| Formula | Symmetry | Functional | Electronic density of states at the Fermi level N(E$_{F}$) [per eV per atom] |
|---|---|---|---|
| intermetallic Hf$_{4}$Ni$_{3}$Cu | Pmm2, orthorhombic | DFT (r2SCAN) | 0.61 |
| potassium plutonium hafnium sulfide (K$_{4}$Pu$_{3}$HfS$_{8}$) | R-3m, rhombohedral | r2SCAN+rVV10 | 0.52 |
| intermetallic Zr$_{5}$Fe$_{3}$ | P4/mmm, tetragonal | DFT (r2SCAN) | 1.00 |
| Ti2VSb | P42/mmc | DFT (r2SCAN) | 1.07 |